First-principles data

Task: estimate the binary-encounter-Bethe (BEB) theory on Hartree-Fock orbitals with an ωB97M-V threshold result for gaseous FeI2(CO)3 (name: tricarbonyldiiodoiron) (remark: not checked against measurements; Hartree-Fock's electronic state may differ from DFT's; a ground state's spin is unsure).
Answer: Maxwellian electron-impact ionization rate coefficient at T_e = 2 eV 1.2e-15 m³/s, Maxwellian electron-impact ionization rate coefficient at T_e = 3 eV 7.4e-15 m³/s, Maxwellian electron-impact ionization rate coefficient at T_e = 5 eV 3.8e-14 m³/s and Maxwellian electron-impact ionization rate coefficient at T_e = 10 eV 1.6e-13 m³/s

Task: estimate the DD-PBE0 result for O_i in a-Ga-Zn-O (Ga:Zn = 1:1) (site where it relaxes to a peroxide ion in the 0 charge state, with one O coordinated to Zn at 1.96 and 1.98 Å and the other to Ga at 1.91 Å and Zn at 2.17 Å) (remark: a learned potential made the glass; not checked against measurements, and a related check on crystals missed; a single hole may be bound too weakly; one site in one model).
Answer: effective correlation energy U -0.61 eV